Simulation summary

crystal, space group, functional, energy of mixing from Cu2CdGeTe4 and Cu2ZnGeTe4 in the C2 structure [meV/atom]
Cd1 Cu4 Ge2 Te8 Zn1, "C2, monoclinic", SG4, 2.174